Simulation summary

compound & system & theory & remark & oxygen-17 quadrupolar coupling C_Q [MHz] \\
\hline
amorphous InGaZnO4 (cooled at 270 K/ps) & O atom (bonded to 1 In, 2 Ga and 1 Zn; 3.21 Å from the defect) at an O vacancy (charge 0; the missing O was bonded to 1 In and 2 Zn; nearest metals Zn at 1.4 Å, In at 1.7 Å, Zn at 1.8 Å, In at 3.2 Å and Zn at 3.5 Å) & HSE06 on r2SCAN geometries & such values missed their lab check; a learned potential made the glass; the structure isn't a minimum in HSE06 & 2.64 \\